r2SCAN, with faces that a learned potential relaxed and DFT didn't gives MgMnB2O5 (P-1) a formation energy of a 5 nm particle, from slabs that a learned potential relaxed and DFT didn't of -2.516 eV per atom.

r2SCAN+rVV10, with faces that a learned potential relaxed and DFT didn't gives AlGeSe (R-3m) a formation energy of a 5 nm particle, from slabs that a learned potential relaxed and DFT didn't of -0.479 eV per atom.